Computed values

[rev-vdW-DF2] hexagonal WC: density of states within about 0.4 eV of the Fermi energy = 0.155 states/eV per atom
[HSEsol] Ni3B [Cmcm, #63], (100) surface plane, 6.8 Å film: computed electronic band gap = 0.0 eV [expt.: bulk Ni3B (Pnma): band gap = 0 eV (a metal, no gap)]
[DFT (r2SCAN)] Ag2TcBr6 [R-3, #148]: density of states within about 0.2 eV of the Fermi energy = 1.056 states/eV per atom
[DFT (PBEsol)] Zr2MoRh [Fm-3m, #225] (remark: doubtful): density of states within about 0.4 eV of the Fermi energy = 0.834 states/eV per atom
[DFT (r2SCAN)] Sc3Ir2Sn [P4/mmm]: E_f = -1.0 eV atom⁻¹
[DFT (r2SCAN)] RuB [P-6m2, #187], (11-20) surface plane, 5.7 Å film: density of states within about 0.2 eV of the Fermi energy = 0.532 states/eV per atom
[r2SCAN+rVV10] zircon-type ScVO4, Pb_Sc defect, 12.5% Pb: total spin moment m_s of the cell = 1 μB, largest atomic spin magnetic moment = 0.224 μB
[vdW-DF-cx] La4Ti3O12 [R-3, #148], Bi_Ti defect (site 2 of 2), 1 in 6: total spin moment m_s of the cell = 1 μB, largest atomic spin magnetic moment = 0.173 μB
[HSEsol] SrHgO2, (11-20) film, about 12 Å thick, with Zn for the outermost Hg: computed min. direct gap = 3.877 eV
[HISS+SOC] ordered Hf0.5Zr0.5B2 [P6/mmm, #191], (11-20) surface plane, 9.4 Å film: computed electronic band gap = 0.0 eV
[vdW-DF-cx] ordered PbSe0.75Te0.25 [I4/mmm, #139], Pb_Se^{0} defect (site 2 of 2), 40-atom cell, from the pure elements (remark: doubtful: it includes the strain energy of another functional's geometry): ΔE_f = 2.7 eV
[DFT (LDA)] NiAgCu2In2 [P3m1, #156], Cd_Ag defect, 1 in 6 (remark: doubtful: it includes the strain energy of another functional's geometry): ΔE_sub = 0.0 eV
[DFT (PBEsol)] ordered Ba0.5Sr0.5Au2, (100) slab, about 7 Å thick ({11-20} on the underlying hexagonal axes), with Ag for the outermost Au: density of states within about 0.2 eV of the Fermi energy = 0.341 states/eV per atom
[DFT (PBEsol)] Mg6CuGaO8 [P4/mmm, #123], V_O^{0} defect (next to 2 Cu and 4 Mg), 32-atom cell: density of states within about 0.4 eV of the Fermi energy = 0.004 states/eV per atom
[HSE06+D3(BJ)] ZrSnSe4 [Cmc21], sheet, 1 layer: computed electronic band gap = 1.5 eV
[DFT (PBEsol)] Ba5Al5Si [P-6m2], neutral Ba vacancy (16-fold site), 44-atom cell, from the pure elements (remark: doubtful): ΔE_f = 1.7 eV
[MEAM (force field)] FePt2 [I4_1/amd, #141], (001) surface plane, 17.2 Å film: specific surface energy = 2.7 J/m²
[DFT (r2SCAN)] Sc2Cu2Bi [P4/mbm, #127]: E_f = -0.4 eV atom⁻¹
[DFT (LDA)] BaPdInSn2, (100) slab, about 10 Å thick (on the ordered crystal's own axes), with Cd for the outermost In: vacuum work function = 3.5 eV
[DD-RSH-CAM] ScAl3N4 [Amm2], C substituting for N (next to 4 Al), 1 in 32: computed ε(lowest unoccupied) − ε(highest occupied) = 2.491 eV, total spin moment m_s of the cell = 1 μB, largest atomic spin magnetic moment = 0.331 μB
[M06] YVO4 [I41/amd], Nb substituting for Y, 1 in 6: computed widest band gap in the vicinity of the Fermi level = 3.581 eV, computed ε(lowest unoccupied) − ε(highest occupied) = 1.216 eV [expt.: undoped YVO4 (I41/amd): band gap = 3.7 eV (host lattice of activated phosphor)]
[hybrid DFT (HSE06)] ZrTa5Mo6 [C2/m], neutral Zr-on-Ta antisite (site 1 of 3), 24-atom cell: density of states within about 0.4 eV of the Fermi energy = 0.863 states/eV per atom
[r2SCAN+rVV10] Sc2CoSnO6 [R3, #146], P_O defect (site 1 of 2), 1 in 24: total spin moment m_s of the cell = 11 μB, largest atomic spin magnetic moment = 2.621 μB
[r2SCAN+SOC] Nb2MoAlC2 [P3m1, #156], V_C^{0} defect (site 4 of 4), 48-atom cell: density of states within about 0.4 eV of the Fermi energy = 0.392 states/eV per atom